Calculated properties

We ran HSE06 on r²SCAN geometries on an O vacancy (charge +1; the missing O was bonded to 1 In, 1 Ga and 1 Zn; nearest metals Zn at 1.9 Å, In at 2.1 Å, Ga at 2.1 Å, Ga at 3.1 Å and Zn at 3.7 Å) in low-density amorphous InGaZnO4 (4.75 g/cm³) (remark: not checked against measurements; a learned potential made the glass; this form is never the stable one in HSE06) and found that its rms EPR linewidth ΔB_rms (whole pattern, In, Ga and H hyperfine structure) is 512.3 mT, its square root of the second central moment of the full EPR spectrum due to In, Ga and H hyperfine interactions without the nucleus contributing most is 5.7 mT and its fractional spin participation ratio in a supercell of approximately 170 atoms is 0.029.